First-principles data

Calculations on ZrFe4B4 (No. 137) with r²SCAN yield an energy change from the most favourable altermagnetic order to the most favourable competing order of 0.3 meV per magnetic atom.

Calculations on ScTi3Co2 (No. 26) with r²SCAN yield an energy change from the most favourable altermagnetic order to the most favourable competing order of 1.2 meV per magnetic atom.

Calculations on Zr5FeAu2 (No. 55) with r²SCAN yield an energy change from the most favourable altermagnetic order to the most favourable competing order of 1.6 meV per magnetic atom.